Fe1 Ni4 [#65], (151)-oriented surface, slab: large | RPBE | O adsorption energy (RPBE): 0.074 eV